Simulation summary

formula & system & functional & remark & activation energy from the adsorbed reactant [eV] \\
\hline
conversion of the ring species cyclo[C(CCH)CHCH(O)CHCHCH]* to cyclo[C(CC)CHCH(O)CHCHCH]* with release of H* onto Mo(111) & - & RPBE//rev-vdW-DF2 & - & 0.41 \\
reaction Ru(cymene)(chd)* → Ru(cyclo[C(CH(CH3)2)CHCHC(CH2)CHCH])(chd)* + H* on Ru(0001) precovered with 3.8 NH per nm² & 1.59 nm² cell, chd: 1,3-cyclohexadiene, cymene: p-cymene & r2SCAN+rVV10//rev-vdW-DF2 & the same calculation in rev-vdW-DF2 missed its lab check on clean surfaces' barriers & 0.20 \\
decomposition of surface-bound CH$_2$OH to surface-bound CHOH and hydrogen adatom on Rh(211) & - & optB88-vdW//rev-vdW-DF2 & the same calculation in rev-vdW-DF2 missed its lab check & 0.32 \\
PH* → H* + P* on hexagonal MoSi$_2$(10$\bar{1}$1) (Si-terminated) & - & rev-vdW-DF2 & this method missed its lab check & 0.02 \\